Calculated properties

compound  space group  system  method  result  experiment
ThMg2TlP2N  P4/nmm  (001) surface  r2SCAN+rVV10  surface energy 0.2 J/m2  -
In2VO4(AsO4)  Pmc21  -  DFT (r2SCAN)  bulk modulus 77 GPa  -
TaNbPb  #129  -  DFT (r2SCAN)  magnetic moment 0.0 μB/atom  -
MoZn4In7Sn4Sb15Br  #1  -  r2SCANh  volume 33 Å³/atom  -
SnWO4  I41/amd  -  DFT (r2SCAN)  formation energy -1.9 eV/atom  SnWO4 (phase not stated): formation enthalpy -1163 kJ/mol (298 K)
Sc5Mg2Hf2Ga4B16  #166  -  DFT (r2SCAN)  magnetic moment 0.0 μB/atom  -
ordered Sc3In0.5Ga0.5  #225  -  DFT (r2SCAN)  bulk modulus 67 GPa  -
ordered Zr0.5Ti2.5N2(100) surface  #12  -  DFT (r2SCAN)  adsorption energy of whole H2O in r2SCAN -0.86 eV  -
TiRu4Ga5  #129  -  DFT (r2SCAN)  density 9.54 g/cm³; energy above competing phases 45 meV/atom; cohesive energy 4.90 eV/atom; states at Fermi level 0.40 per eV per atom  -
Li2ZnS2  #137  -  DFT (r2SCAN)  density-of-states mass of the electrons 0.29 mₑ; density-of-states mass of the holes 2.85 mₑ; electrons' least distance to the next band, among the states near their edge 0.40 eV; electron mass in the lightest direction 0.27 mₑ; electron mass in the heaviest direction 0.35 mₑ; distance from the electrons' edge to the other spin's 0.00 eV  -
CrTi4N5  #139  -  DFT (r2SCAN)  magnetic moment 0.2 μB/atom  -
MgBeO2  I-42d  -  DFT (r2SCAN)  volume 9 Å³/atom  -
Cu7Ge2(11-3) surface  #12  -  the study of adsorption in HSE06 (starting from r2SCAN's structures)  adsorption energy of H by HSE06 -0.35 eV; adsorption energy of S by HSE06 -0.84 eV; adsorption energy of H less that of S by HSE06 0.49 eV  -
AlF3  P-1  -  DFT (r2SCAN)  magnetic moment 0.0 μB/atom  -
Zn2AuAlS4  #166  -  DFT (r2SCAN)  computed band gap 2.3 eV  -
silver bismuth sulphide  #15  -  r2SCAN+rVV10  density 7.10 g/cm³; energy above competing phases -4 meV/atom; cohesive energy 3.30 eV/atom  AgBiS2 (matildite, P-3m1): density 6.9 g/cm³ (measured density)
Li3ThSnAs3  #166  -  r2SCAN+rVV10  computed band gap 0.1 eV  -
Si4O7  #15  -  DFT (r2SCAN)  shear modulus 75 GPa; Young's modulus 186 GPa  -
AlSbO3  #182  -  r2SCAN+rVV10  magnetic moment 0.0 μB/atom  -
InPaO4  #13  neutral O-site vacancy (VO), O-rich growth conditions  r2SCANh  formation energy 4.7 eV  -
Cs2CeO3  #36  -  derived from HSE06, and from the study of self-trapping (r2SCAN, with the carrier's self-interaction removed), with any spin-orbit correction  computed band gap, with any spin-orbit shift, less the depth of the self-trapped hole's level 2.68 eV  -
ordered Sn0.5Ge0.5Te0.5S0.5(10-17) surface  #160  -  r2SCAN+rVV10  surface energy 0.3 J/m2  -
CuZr3S6  #157  -  DFT (r2SCAN)  volume 21 Å³/atom  -
γ-tellurium(IV) oxide(110) surface  -  -  DFT (r2SCAN)  surface energy 0.3 J/m2  -